Calculated properties

silicon carbide (SiC) (P63mc), interstitial C at the core of the basal 90° Shockley partial dislocation with Si core atoms, 4H polytype, Burgers vector 1/3⟨1-100⟩, line along ⟨11-20⟩, glide plane (0001), core structure: glide set, with the single-period reconstruction, one defect per 12.3 Å of line by r2SCAN meta-GGA → relaxation volume in the bulk, charge state 0 13.3 Å^3
wurtzite aluminum nitride, Ge_Al–Mg_Al center, in its lowest form at each charge by HSEsol (remark: not checked against measurements) → defect relaxation volume for q = 0 4.8 Å^3, strain derivative of the formation energy in charge state 0 under tensile biaxial strain in the (001) plane -100 meV/%, lowest slope of formation energy vs. tensile strain among defect orientations, uniaxial stress along [100], charge 0 -40 meV/%, dE_f/dε for uniaxial stress ∥ [100] (ε > 0 in tension, q = 0, max. over orientations) -33 meV/%
rhombohedral LaAlO3 (R-3c), Sr on La's site, in its lowest form at each charge by DD-r²SCAN (remark: rough, as the host's stress is far from linear; not checked against measurements) → relaxation volume for q = -1, EF at the VBM 0.1 Å^3, relaxation volume of the defect with charge -1, electron chemical potential at the CBM 1.4 Å^3, strain derivative of the defect formation energy, dE_f/dε, for biaxial tension in the (001) plane, q = -1, EF at the VBM 13 meV/%, ∂E_form/∂ε for [100] uniaxial loading with free lateral relaxation, tensile strain positive, charge -1, Fermi energy at the VBM 3 meV/%
monoclinic HfO2 (P21/c), Mg on Hf's site next to Nb on Hf's site, in its lowest form at each charge by r2SCAN meta-GGA (remark: the pair may not be bound; not checked against measurements) → relaxation volume for q = -3, EF at the VBM 6.7 Å^3, relaxation volume of the defect with charge -3, electron chemical potential at the CBM 4.1 Å^3
diamond cubic silicon, Au_Si–Cr_i center, in its lowest form at each charge by DD-r²SCAN → relaxation volume for q = -1, EF at the VBM 9.9 Å^3, relaxation volume of the defect with charge -1, electron chemical potential at the CBM 12.6 Å^3, biaxial strain coefficient of the defect formation energy ((001) plane, tensile positive), lowest value over all orientations, charge state -1, Fermi energy at the valence-band edge -120 meV/%, maximum dE_f/dε over defect orientations for biaxial tensile strain in the (001) plane, q = -1, EF at the VBM -55 meV/%, minimum ∂E_form/∂ε over orientations, uniaxial tension along [110] with lateral relaxation, charge state -1, Fermi level at Ev -59 meV/%, max. dE_f/dε over orientations (uniaxial stress ∥ [110], tensile ε > 0, q = -1, EF = E_VBM) 0 meV/%
zircon-type hafnium silicate, Co_i center, in the lowest form on its migration path by DFT (PBEsol) (remark: a rival form or path lies close; not checked against measurements) → defect relaxation volume for q = 0 6.3 Å^3
zinc-blende gallium phosphide, Ir_Ga center, in its lowest form at each charge by DD-r²SCAN (remark: the spin is unsure; not checked against measurements) → defect relaxation volume for q = 0 -4.9 Å^3, biaxial strain coefficient of the defect formation energy ((001) plane, tensile positive), lowest value over all orientations, charge state 0 -50 meV/%, maximum dE_f/dε over defect orientations for biaxial tensile strain in the (001) plane, charge state 0 72 meV/%, lowest slope of formation energy vs. tensile strain among defect orientations, uniaxial stress along [110], charge 0 -94 meV/%, dE_f/dε for uniaxial stress ∥ [110] (ε > 0 in tension, q = 0, max. over orientations) 45 meV/%
diamond-cubic Ge (Fd-3m), As on Ge's site next to In on Ge's site, in its lowest form at each charge by DD-r²SCAN → defect relaxation volume for q = 0 12.0 Å^3, strain derivative of the formation energy in charge state 0 under tensile biaxial strain in the (001) plane -72 meV/%, lowest slope of formation energy vs. tensile strain among defect orientations, uniaxial stress along [110], charge 0 -37 meV/%, dE_f/dε for uniaxial stress ∥ [110] (ε > 0 in tension, q = 0, max. over orientations) -33 meV/%